Q: What does r2SCAN with independent particles and HSE06's gap give for Rb2NaMoF6 [Fm-3m] (gap: HSE06, wavelength: 589, thickness: 500)?
A: The high-frequency dielectric constant ε∞ in the independent-particle approximation is 2.24.

Q: What does r2SCAN with independent particles and HSE06's gap give for CaCdB2O5 [No. 7] (gap: HSE06, wavelength: 589, thickness: 500)?
A: The high-frequency dielectric constant ε∞ in the independent-particle approximation is 2.96.

Q: What does r2SCAN+U with independent particles and HSE06's gap give for TlCrF3 [No. 140] (gap: HSE06, wavelength: 589, thickness: 500)?
A: The high-frequency dielectric constant ε∞ in the independent-particle approximation is 3.47.

Task: estimate the r2SCAN with independent particles and HSE06's gap result for Cs2LiBiF6 [No. 225] (gap: HSE06, wavelength: 589, thickness: 500).
Answer: high-frequency dielectric constant ε∞ in the independent-particle approximation 2.68

Task: estimate the r2SCAN+rVV10 with independent particles and HSE06's gap result for TlSbTe2 [No. 166] (gap: HSE06, wavelength: 589, thickness: 500).
Answer: high-frequency dielectric constant ε∞ in the independent-particle approximation 29.78

Q: What does r2SCAN+rVV10 with independent particles and HSE06's gap give for KSbSe2 [No. 15] (gap: HSE06, wavelength: 589, thickness: 500)?
A: The high-frequency dielectric constant ε∞ in the independent-particle approximation is 6.88.

Task: estimate the r2SCAN with independent particles and HSE06's gap result for SnP7 [No. 148] (gap: HSE06, wavelength: 589, thickness: 500).
Answer: high-frequency dielectric constant ε∞ in the independent-particle approximation 7.87

Task: estimate the r2SCAN with independent particles and HSE06's gap result for Bi2GeTeO8 [No. 2] (gap: HSE06, wavelength: 589, thickness: 500).
Answer: high-frequency dielectric constant ε∞ in the independent-particle approximation 4.79

Q: What does r2SCAN with independent particles and HSE06's gap give for EuSO4 [No. 88] (gap: HSE06, wavelength: 589, thickness: 500)?
A: The high-frequency dielectric constant ε∞ in the independent-particle approximation is 3.00.

Task: estimate the r2SCAN+D4 with independent particles and HSE06's gap result for P4S5 [P21/m] (gap: HSE06, wavelength: 589, thickness: 500).
Answer: high-frequency dielectric constant ε∞ in the independent-particle approximation 6.03

Task: estimate the r2SCAN+rVV10 with independent particles and HSE06's gap result for Cs2CuAuSe6 [No. 5] (gap: HSE06, wavelength: 589, thickness: 500).
Answer: high-frequency dielectric constant ε∞ in the independent-particle approximation 7.62

Task: estimate the r2SCAN+rVV10 with independent particles and HSE06's gap result for Bi2O2(SeO3) [No. 9] (gap: HSE06, wavelength: 589, thickness: 500).
Answer: high-frequency dielectric constant ε∞ in the independent-particle approximation 5.37

Task: estimate the r2SCAN+rVV10 with independent particles and HSE06's gap result for La3BiS6 [No. 11] (gap: HSE06, wavelength: 589, thickness: 500).
Answer: high-frequency dielectric constant ε∞ in the independent-particle approximation 8.22

Task: estimate the r2SCAN+rVV10 with independent particles and HSE06's gap result for BaAl2Se4 [No. 97] (gap: HSE06, wavelength: 589, thickness: 500).
Answer: high-frequency dielectric constant ε∞ in the independent-particle approximation 4.94

Task: estimate the r2SCAN+rVV10 with independent particles and HSE06's gap result for PbF4 [I41/amd] (gap: HSE06, wavelength: 589, thickness: 500).
Answer: high-frequency dielectric constant ε∞ in the independent-particle approximation 3.00

Task: estimate the r2SCAN+rVV10 with independent particles and HSE06's gap result for HgZn2Cl6 [C2/m] (gap: HSE06, wavelength: 589, thickness: 500).
Answer: high-frequency dielectric constant ε∞ in the independent-particle approximation 3.57

Q: What does r2SCAN with independent particles and HSE06's gap give for K2Cu2TiSe4 [No. 16] (gap: HSE06, wavelength: 589, thickness: 500)?
A: The high-frequency dielectric constant ε∞ in the independent-particle approximation is 6.07.

Task: estimate the r2SCAN with independent particles and HSE06's gap result for Ag5Hg2Cl9 [No. 12] (gap: HSE06, wavelength: 589, thickness: 500).
Answer: high-frequency dielectric constant ε∞ in the independent-particle approximation 3.96

Task: estimate the r2SCAN with independent particles and HSE06's gap result for chalcopyrite LiGaSe2 (gap: HSE06, wavelength: 589, thickness: 500).
Answer: high-frequency dielectric constant ε∞ in the independent-particle approximation 5.48

Q: What does r2SCAN+rVV10 with independent particles and HSE06's gap give for Tl2PdI4Br2 [No. 7] (gap: HSE06, wavelength: 589, thickness: 500)?
A: The high-frequency dielectric constant ε∞ in the independent-particle approximation is 10.61.

Task: estimate the r2SCAN with independent particles and HSE06's gap result for YTeI [Pmmn] (gap: HSE06, wavelength: 589, thickness: 500).
Answer: high-frequency dielectric constant ε∞ in the independent-particle approximation 6.11

Task: estimate the r2SCAN+rVV10 with independent particles and HSE06's gap result for IrVO4 [P21] (gap: HSE06, wavelength: 589, thickness: 500).
Answer: high-frequency dielectric constant ε∞ in the independent-particle approximation 12.70

Task: estimate the r2SCAN with independent particles and HSE06's gap result for BiAlO3 [No. 8] (gap: HSE06, wavelength: 589, thickness: 500).
Answer: high-frequency dielectric constant ε∞ in the independent-particle approximation 5.04

Task: estimate the r2SCAN+rVV10 with independent particles and HSE06's gap result for Bi3SbI2Br2 [Cm] (gap: HSE06, wavelength: 589, thickness: 500).
Answer: high-frequency dielectric constant ε∞ in the independent-particle approximation 9.54

Q: What does r2SCAN+rVV10 with independent particles and HSE06's gap give for KAs4O6(N3) [No. 191] (gap: HSE06, wavelength: 589, thickness: 500)?
A: The high-frequency dielectric constant ε∞ in the independent-particle approximation is 3.61.

Q: What does r2SCAN+rVV10 with independent particles and HSE06's gap give for La2InSe4Cl [No. 55] (gap: HSE06, wavelength: 589, thickness: 500)?
A: The high-frequency dielectric constant ε∞ in the independent-particle approximation is 8.21.

Task: estimate the r2SCAN+rVV10 with independent particles and HSE06's gap result for CsLuHf2O6 [No. 71] (gap: HSE06, wavelength: 589, thickness: 500).
Answer: high-frequency dielectric constant ε∞ in the independent-particle approximation 3.29

Q: What does r2SCAN with independent particles and HSE06's gap give for CaAlF5 [No. 62] (gap: HSE06, wavelength: 589, thickness: 500)?
A: The high-frequency dielectric constant ε∞ in the independent-particle approximation is 1.91.

Task: estimate the PBE with independent particles and HSE06's gap result for Pm2O3 [No. 12] (gap: HSE06, wavelength: 589, thickness: 500).
Answer: high-frequency dielectric constant ε∞ in the independent-particle approximation 4.22

Q: What does r2SCAN+rVV10 with independent particles and HSE06's gap give for RbLu2F7 [Pmmn] (gap: HSE06, wavelength: 589, thickness: 500)?
A: The high-frequency dielectric constant ε∞ in the independent-particle approximation is 2.52.

Q: What does r2SCAN with independent particles and HSE06's gap give for Li2WO4 [No. 227] (gap: HSE06, wavelength: 589, thickness: 500)?
A: The high-frequency dielectric constant ε∞ in the independent-particle approximation is 3.70.

Task: estimate the r2SCAN+rVV10 with independent particles and HSE06's gap result for GaAlTe2 [No. 8] (gap: HSE06, wavelength: 589, thickness: 500).
Answer: high-frequency dielectric constant ε∞ in the independent-particle approximation 8.06